Simulation summary

The (100) face of Li$_{2}$Au$_{5}$ (C2/m, No. 12) (slab thickness = 9.4 Å) was studied in PBE+rVV10L (remark: doubtful), where its average DOS within approximately ±0.2 eV of the Fermi level equals 0.266 states/eV per atom.

Within GGA-PBEsol, the (110) face of NbAs (I4$_{1}$md, No. 109) (slab thickness = 6.1 Å) is found to have a mean distance to the closest neighbouring atom of 2.546 Å, a vertical distance between the film's topmost and bottommost nuclei of 5.008 Å and a shortest nearest-neighbor distance of 2.444 Å.

A film, in (11$\bar{2}$0) orientation, of Li$_{3}$InGa (ca. 9 Å thick, outermost indium exchanged for aluminum) was studied in GGA-PBE, where its mean distance to the closest neighbouring atom equals 2.716 Å, its thickness between the outermost atoms equals 7.446 Å and its nearest-neighbor distance between a substituted site and the rest of the film equals 2.605 Å.

Cs$_{3}$OCl (Pnma, No. 62) was studied in DFT-LDA (remark: doubtful: it includes the strain energy of another functional's geometry), where its enthalpy of formation equals -1.77 eV per atom.

ordered GaP$_{0.75}$As$_{0.25}$ (Amm2, No. 38) was studied in GGA-PBEsol (remark: doubtful), where its direction-averaged optical dielectric constant equals 11.32 and its directionally averaged long-wavelength refractive index equals 3.365.

KInS$_{2}$ (R$\bar{3}$m, No. 166) was studied in r²SCAN, where its lattice parameter a equals 3.901 Å and its length of lattice vector c equals 21.86 Å. In the lab, it shows a = 3.875, c = 21.794 Å (α-NaFeO2 type, normal conditions, quenched high-pressure phase).

A (001) film of TiSi2 (about 11 Å thick, with Ta for the outermost Ti) was studied in GGA-PBEsol, where its average DOS within approximately ±0.2 eV of the Fermi level equals 0.718 states/eV per atom.

Within optB88-vdW, the (100) face of CoPd (Pmmn, No. 59) (slab thickness = 5.3 Å) is found to have an E$_{vac}$ − E$_{F}$ of 4.57 eV.

Within GGA-PBE, the (100) face of BiSi$_{2}$TaO$_{8}$ (I$\bar{4}$m2, No. 119) (slab thickness = 3.4 Å) is found to have a surface energy per unit area of 0.66 J/m2.

MgTiAgTl (F$\bar{4}$3m, No. 216) was studied in GGA-PBE, where its enthalpy of formation equals 0.06 eV per atom.

The (001) face of rock-salt SrO (Fm$\bar{3}$m, No. 225) (slab thickness = 10.4 Å) was studied in LAK, where its ionization potential (IP) equals 3.83 eV.

Within GGA-PBEsol, HgLa₂PbSi₂ (Imm2, orthorhombic) is found to have a volume per atom of 25.2 Å³ per atom.